First-principles data

formula  space group  system  functional  remark  result
BaSrTi<sub>2</sub>O<sub>6</sub> (BST 50/50)  P4/mmm  -  rigid-ion Morse (force field)  -  G<sub>VRH</sub> 90.63 GPa; Young's modulus E in the Hill approximation 229.9 GPa; C11 238.5 GPa; C12 131.0 GPa; C13 127.9 GPa; C33 237.3 GPa
C54 titanium disilicide  -  (001) in-plane biaxial strain of +2.4%  GGA-PBE  -  density of electronic states g(E) within roughly 0.2 eV on either side of the Fermi level 0.371 states/eV per atom; E(ε) − E(0) 14.70 meV per atom; direction-averaged in-plane stress σ<sub>ip</sub> (positive for tension) 6.517 GPa
LuGdIn<sub>2</sub>  Fm-3m  -  LDA (VWN)  doubtful  density of electronic states g(E) within roughly 0.2 eV on either side of the Fermi level 0.806 states/eV per atom; spin polarization around the Fermi energy -27.33 %
La<sub>2</sub>Ti<sub>2</sub>O<sub>7</sub> (lanthanum dititanate)  Cmc2<sub>1</sub>  strained +3.6% in shear between [010] and [100]  r2SCAN+SOC  -  average electron effective mass 1.60 mₑ
ZnHfO<sub>3</sub>  R3c  -  GGA-PBE  -  B<sub>0</sub> 168 GPa
WTi<sub>4</sub>C<sub>5</sub>  R-3m  -  PET-OMat-S (machine-learned potential)  -  volume 10.2 Å³/atom
HfTiSi<sub>2</sub>O<sub>8</sub>  I-4m2  -  GGA-PBE  -  B<sub>0</sub> 210 GPa
HfSe2  -  sheet, on the lattice of HfS2  GGA-PBEsol  -  work function 5.12 eV
Sr<sub>2</sub>TiMnO<sub>6</sub>  Fm-3m  strained +3.6% in shear between [001] and [110]  LDA  doubtful  m<sub>h</sub>* (harmonic average over directions) 2.680 mₑ
Fe<sub>2</sub>Au<sub>3</sub>  I4/mmm  -  MACE-MPA-0 (machine-learned potential)  without LO-TO splitting  highest-frequency Γ mode without LO–TO splitting 194 cm-1
CdZnTe<sub>2</sub>  P-4m2  -  GGA-PBE  -  lowest optical phonon frequency at Γ (imaginary shown as negative) 43.84 cm-1
K<sub>2</sub>AuBiI<sub>6</sub>  Fm-3m  -  GGA-PBEsol  -  volume 41.7 Å³/atom
Ba<sub>2</sub>MnMoO<sub>6</sub>  I4/mmm  -  r²SCAN  not the ground state  magnetization M 0.50 μ_B/atom
Co3NiSi4  R3  -1.5% biaxial strain in the (0001) plane  GGA-PBE  -  strain component in the direction normal to (0001) 1.194 %
TiMo  Cmmm  -  LDA  -  DOS at the Fermi level 1.053 states/eV per atom; average electron speed at the Fermi level 4.909 10⁵ m/s
La3YO6  R-3  -  vdW-DF-cx  doubtful: it includes the strain energy of another functional's geometry  enthalpy of formation -3.64 eV atom⁻¹
SnSi7  Amm2  -  HSE06@PBE  -  calculated bandgap energy 0.72 eV
RbNaH2O2  Pm  -3% uniaxial strain along [001]  GGA-PBEsol  -  volume 15.3 Å³/atom
Zn<sub>2</sub>As<sub>2</sub>O<sub>7</sub> (zinc pyroarsenate)  C2/m  (100) in-plane biaxial strain of +1.5%  PBE0@PBE  -  calculated minimum vertical band gap 4.546 eV
CuTe<sub>2</sub>Cl  -  2D form, biaxial strain ε<sub>∥</sub> = +2.4%  GGA-PBEsol  -  calculated minimum vertical band gap 1.218 eV
HfMoN2  Pmm2  on the lattice of WMoN2  r2SCAN+rVV10  -  density of electronic states g(E) within roughly 0.2 eV on either side of the Fermi level 0.055 states/eV per atom
Sc<sub>3</sub>InO<sub>6</sub>  R3  under uniaxial strain of -3.6% in the [0001] direction  GGA-PBE  -  E(ε) − E(0) 9.352 meV per atom; uniaxial tensile stress (negative in compression) -6.448 GPa
GeSb<sub>2</sub>Te<sub>4</sub> (GST-124)  -  2D form  r²SCAN  doubtful  electron affinity (EA) 4.19 eV
LaNiAl  Pnma  -  GGA-PBE  -  enthalpy of formation -0.53 eV atom⁻¹